{"formula": "Mn3Ga2Al", "sg": "Cmmm", "xc": "r²SCAN", "magnetization M [Bohr magnetons per atom]": 0.00}
{"formula": "OsIrSiP₃", "sg": "Pm", "xc": "r²SCAN", "magnetization M [Bohr magnetons per atom]": 0.00}
{"formula": "LaY₇O₁₂", "sg": "C2/c", "xc": "r²SCAN", "magnetization M [Bohr magnetons per atom]": 0.00}
{"formula": "Cs₃Li₂GeAs₃", "sg": "C2/m", "xc": "rev-vdW-DF2", "magnetization M [Bohr magnetons per atom]": 0.00}
{"formula": "Mg₂Al₂Se₅", "sg": "R3̄m", "xc": "r2SCAN+rVV10", "magnetization M [Bohr magnetons per atom]": 0.00}
{"formula": "TiZn₁₆Sn₇Si₈As₃₂", "sg": "P4̄", "xc": "r2SCANh", "magnetization M [Bohr magnetons per atom]": 0.00}
{"formula": "Pd₁₅S₂", "sg": "R3̄", "xc": "r²SCAN", "magnetization M [Bohr magnetons per atom]": 0.00}
{"formula": "Bi₈In₃IrTa₃SbO₂₈", "sg": "P1", "xc": "HSE06", "magnetization M [Bohr magnetons per atom]": 0.00}
{"formula": "Hf₃Tl₂GaB₃", "sg": "P321", "xc": "PBEsol", "magnetization M [Bohr magnetons per atom]": 0.00}
{"formula": "ordered In₀.₉₃₇₅Ga₀.₀₆₂₅S", "sg": "Pm", "xc": "r2SCAN+rVV10", "magnetization M [Bohr magnetons per atom]": 0.00}
{"formula": "YBiO₂Cl₂", "sg": "Pmm2", "xc": "PBE0", "magnetization M [Bohr magnetons per atom]": 0.00}
{"formula": "Pt₂Al₃", "sg": "P3̄m1", "xc": "r²SCAN", "magnetization M [Bohr magnetons per atom]": 0.00}
{"formula": "Ni₅Co₃O₈", "sg": "Im3̄m", "xc": "r2SCAN+U", "magnetization M [Bohr magnetons per atom]": 0.00}
{"formula": "ordered Sn₀.₇₅Ge₀.₂₅O₂", "sg": "P2/m", "xc": "r²SCAN", "magnetization M [Bohr magnetons per atom]": 0.00}
{"formula": "PbLa₃Sb₄Se₄S₈", "sg": "Pm", "xc": "r2SCAN+rVV10", "magnetization M [Bohr magnetons per atom]": 0.00}
{"formula": "IrPd₂Sb₃", "sg": "Pnma", "xc": "r²SCAN", "magnetization M [Bohr magnetons per atom]": 0.00}
{"formula": "MnCr₂N₃", "sg": "P6₃22", "xc": "r²SCAN", "magnetization M [Bohr magnetons per atom]": 0.17}
{"formula": "Mg2Sn5Se12", "sg": "P2/m", "xc": "r2SCAN+rVV10", "magnetization M [Bohr magnetons per atom]": 0.00}
{"formula": "W2Al3Si", "sg": "C2221", "xc": "r²SCAN", "magnetization M [Bohr magnetons per atom]": 0.00}
{"formula": "LaGaSb₂", "sg": "Cmcm", "xc": "r2SCAN+rVV10", "magnetization M [Bohr magnetons per atom]": 0.00}
{"formula": "CaBe8N6", "sg": "I-4", "xc": "r²SCAN", "magnetization M [Bohr magnetons per atom]": 0.00}
{"formula": "Y3NbO7", "sg": "I213", "xc": "r²SCAN", "magnetization M [Bohr magnetons per atom]": 0.00}
{"formula": "Pt₂AgB", "sg": "P6₃/mmc", "xc": "r²SCAN", "magnetization M [Bohr magnetons per atom]": 0.00}
{"formula": "Li₂CuSbSe₄", "sg": "I4̄2m", "xc": "PBEsol", "magnetization M [Bohr magnetons per atom]": 0.00}